First-principles data

* Ti2MoCu6 (P6/mmm): PBEsol bulk modulus K 175 GPa